Computed values

Calculations on CoPt2W in Cmcm with r2SCAN yield a volume of 14.3 Å³ per atom.
Calculations on InTeZr (100) in I4/mmm (8.0 Å film) with HSE06 yield a calculated band gap of 0.00 eV.